{"formula": "α-quartz SiO2", "sg": "P3221", "case": "interstitial B, charge +3, C2 symmetry", "xc": "RPBE at r2SCAN's lattice", "mean distance from B to 4 O neighbours (for the defect's B) [Å]": 1.526}